Computed values

With r²SCAN, we obtain for the non-polar Pbcn phase of Hf0.75Zr0.25O2 with 6.25% of the cations replaced by Mg and 3.12% of the O sites vacant for charge compensation (zero external stress, random alloy modelled by one Hf23Zr7Mg2O62 SQS) (remark: not checked against measurements) a min(apc, bpc, cpc) of 4.925 Å, a second-longest pseudocubic lattice parameter of 5.228 Å and a longest pseudocubic lattice parameter of 5.711 Å. Calculations on monoclinic (P21/c) ZrO2 with Al on 12.5% of the cation sites and compensating vacancies on 3.12% of the O sites (clamped to the polar phase's (001) plane at -2% biaxial strain, in its own lowest orientation, one quasi-random Zr28Al4O62 cell) with r²SCAN (remark: not checked against measurements) yield a min(apc, bpc, cpc) of 4.936 Å, a second-longest pseudocubic lattice parameter of 5.162 Å and a longest pseudocubic lattice parameter of 5.327 Å. With LDA, we obtain for antipolar orthorhombic (Pbca) Hf0.5Zr0.5O2 with Ce on 12.5% of the cation sites (clamped to the polar phase's (111) plane at -2% biaxial strain, in its own lowest orientation, one quasi-random Hf14Zr14Ce4O64 cell) (remark: not checked against measurements) a min(apc, bpc, cpc) of 5.004 Å, a second-longest pseudocubic lattice parameter of 5.048 Å and a longest pseudocubic lattice parameter of 5.182 Å. Calculations on scandium-doped HfO2 in the polar Pca2_1 phase, Sc on 6.25% of cation sites with compensating V_O on 1.56% of O sites (on a (111) polar-phase template at +3% epitaxial strain, in its own energetically favored orientation, one Hf30Sc2O63 quasirandom configuration) with r2SCAN+rVV10 (remark: not checked against measurements) yield a min(apc, bpc, cpc) of 5.080 Å, a second-longest pseudocubic lattice parameter of 5.105 Å and a longest pseudocubic lattice parameter of 5.293 Å. With r²SCAN, we obtain for Hf0.5Zr0.5O2 + 12.5 at.% Y (cation basis), orthorhombic Pbca, antipolar, with 3.12% of O sites empty to balance the dopant charge (on a (111) polar-phase template at 0% epitaxial strain, in its own energetically favored orientation, one Hf14Zr14Y4O62 quasirandom configuration) (remark: not checked against measurements) a min(apc, bpc, cpc) of 5.077 Å, a second-longest pseudocubic lattice parameter of 5.146 Å and a longest pseudocubic lattice parameter of 5.250 Å. Calculations on the antipolar Pbca phase of HfO2 with 1.56% of anion sites occupied by C and 1.56% of O sites left vacant for charge compensation (no external stress, supercell composition Hf32CO62) with r2SCAN+rVV10 (remark: not checked against measurements) yield a min(apc, bpc, cpc) of 4.996 Å, a second-longest pseudocubic lattice parameter of 5.070 Å and a longest pseudocubic lattice parameter of 5.222 Å. With GGA-PBEsol, we obtain for Y/V co-doped orthorhombic Pbcn HfO2 with 6.25% Y and 6.25% V on the cation sites (zero external stress, random alloy modelled by one Hf28Y2V2O64 SQS) (remark: not checked against measurements) a min(apc, bpc, cpc) of 4.910 Å, a second-longest pseudocubic lattice parameter of 5.180 Å and a longest pseudocubic lattice parameter of 5.707 Å. Calculations on monoclinic (P21/c) HfO2 with Y on 12.5% of the cation sites and W on 6.25% of the cation sites (stress-free, one quasi-random Hf26Y4W2O64 cell) with LDA (remark: not checked against measurements) yield a min(apc, bpc, cpc) of 5.078 Å, a second-longest pseudocubic lattice parameter of 5.165 Å and a longest pseudocubic lattice parameter of 5.225 Å. With GGA-PBEsol, we obtain for polar orthorhombic (Pca21) ZrO2 (clamped to the polar phase's (011) plane at -1% biaxial strain, in its own lowest orientation) (remark: not checked against measurements) a min(apc, bpc, cpc) of 5.052 Å, a second-longest pseudocubic lattice parameter of 5.065 Å and a longest pseudocubic lattice parameter of 5.204 Å. Calculations on Hf0.5Zr0.5O2 + 3.12 at.% Sr (cation basis), orthorhombic Pbca, antipolar, with 1.56% of O sites empty to balance the dopant charge (on a (001) polar-phase template at +3% epitaxial strain, in its own energetically favored orientation, one Zr16Hf15SrO63 quasirandom configuration) with r2SCAN+rVV10 (remark: not checked against measurements) yield a min(apc, bpc, cpc) of 4.907 Å, a second-longest pseudocubic lattice parameter of 5.197 Å and a longest pseudocubic lattice parameter of 5.420 Å. With r2SCAN+rVV10, we obtain for Ti-doped polar orthorhombic Hf0.5Zr0.5O2 (Pca2₁) with Ti on 12.5% of cation sites (on a (111) polar-phase template at -2% epitaxial strain, in its own energetically favored orientation, one Hf14Zr14Ti4O64 quasirandom configuration) (remark: not checked against measurements) a min(apc, bpc, cpc) of 4.972 Å, a second-longest pseudocubic lattice parameter of 4.992 Å and a longest pseudocubic lattice parameter of 5.183 Å. Calculations on N,Cl-codoped tetragonal ZrO2 (P42/nmc) with anion-site fractions of 1.56% N and 1.56% Cl (no external stress, supercell composition Zr32O62NCl) with r²SCAN (remark: not checked against measurements) yield a min(apc, bpc, cpc) of 5.124 Å, a second-longest pseudocubic lattice parameter of 5.130 Å and a longest pseudocubic lattice parameter of 5.272 Å.